Task: estimate the MS0 result for the point defect Cd(In) (3-fold site) in rhombohedral indium(I) sulfide (In2S) (R-3m) (1/16 substitution).
Answer: mean density of states in a window of roughly ±0.4 eV centred on EF 0.275 states/eV per atom